Calculated properties

* Ru(0001) slab with H adatoms in threefold fcc sites at full monolayer coverage, C atom (in C12H33HfN4, which has no bond to the surface; bonded to 3 H and N; C-N 1.46 Å) of reacted Hf(NEtMe)4 (turned into C12H33HfN4 (with H from the slab, with no bond to the surface)), coverage 0.63 per nm²: r2SCAN+rVV10 (remark: other products may be lower) length of the shortest carbon–hydrogen bond 1.09 Å, longest C-H bond distance 1.10 Å, height above the topmost non-hydrogen atom of the adsorbate-free surface 4.1 Å
* bare AlN(10-10), C atom (bonded to 2 H and 2 C; one of 2 alike) of intact adsorbed Ru(EtCp)2, coverage 0.59 per nm²: r2SCAN+rVV10 (remark: partly dissociated, with a bond stretched by over 18%) length of the shortest carbon–hydrogen bond 1.09 Å, longest C-H bond distance 1.10 Å, shortest C–C bond length 1.50 Å, longest C–C bond length 1.52 Å, height above the topmost non-hydrogen atom of the adsorbate-free surface 4.9 Å
* bare Mo(110), C atom (bonded to 3 H and C; one of 12 alike) of intact adsorbed Hf(OtBu)4, coverage 0.65 per nm²: r2SCAN+rVV10 length of the shortest carbon–hydrogen bond 1.09 Å, longest C-H bond distance 1.10 Å, d_C-C 1.52 Å, height above the topmost non-hydrogen atom of the adsorbate-free surface 3.4 Å
* hydroxylated monoclinic ZrO2(-111) surface (4.5 bridging OH/nm²), C atom (in C6H17HfN2O; bonded to 2 H, N and C; one of 2 alike) of the adsorbed product of the step O-Hf(NEtMe)3* + H2O → O-Hf(NEtMe)2(OH)* + HNEtMe (earlier: Hf(NEtMe)4 binds at O-H and loses NEtMe as HNEtMe), coverage 0.75 per nm²: r2SCAN+rVV10 (remark: the product may have lower forms) length of the shortest carbon–hydrogen bond 1.09 Å, longest C-H bond distance 1.10 Å, bond length d(C-N) 1.46 Å, d_C-C 1.53 Å, height above the topmost non-hydrogen atom of the adsorbate-free surface 3.8 Å
* pristine tungsten (110) substrate, C atom (in CH3; bonded to 3 H, and to 3 W of the surface) of the adsorbed product of the step InMe3 → InMe2* + Me*, coverage 0.88 per nm²: r2SCAN+rVV10 (remark: the product may have lower forms) length of the shortest carbon–hydrogen bond 1.11 Å, longest C-H bond distance 1.12 Å, minimum adsorbate–substrate bond length d(C–W) 2.30 Å, longest C–W bond length to the surface 2.40 Å, height above the topmost non-hydrogen atom of the adsorbate-free surface 1.7 Å
* bare (001) surface of monoclinic HfO2, C atom (bonded to 2 H, C and Ga, and to Hf of the surface) of intact adsorbed GaEt3, coverage 0.95 per nm²: r2SCAN+rVV10 (remark: the surface is metastable, as it has a lower form) length of the shortest carbon–hydrogen bond 1.10 Å, longest C-H bond distance 1.11 Å, d_C-C 1.53 Å, bond length d(C-Ga) 2.13 Å, adsorbate–surface C–Hf bond length 2.53 Å, height above the topmost non-hydrogen atom of the adsorbate-free surface 1.4 Å
* bare (0001) face of beta-Si3N4, C atom (in C2H5Ga; bonded to 3 H and C) of reacted GaEt3 (split into C2H5Ga (on N) and 2 × C2H5 (on Si)), coverage 0.67 per nm²: r2SCAN+rVV10 (remark: the surface is metastable, as it has a lower form; other products may be lower) length of the shortest carbon–hydrogen bond 1.09 Å, longest C-H bond distance 1.16 Å, d_C-C 1.51 Å, height above the topmost non-hydrogen atom of the adsorbate-free surface 1.9 Å
* unterminated 4H-SiC(11-20) surface, C atom (in CH3; bonded to 3 H, and to Si of the surface) of reacted SiMe3Cl (split into C2H6ClSi (on C and Si) and CH3 (on Si)), coverage 0.93 per nm²: r2SCAN+rVV10 (remark: other products may be lower) length of the shortest carbon–hydrogen bond 1.09 Å, longest C-H bond distance 1.10 Å, adsorbate–surface C–Si bond length 1.88 Å, height above the topmost non-hydrogen atom of the adsorbate-free surface 1.7 Å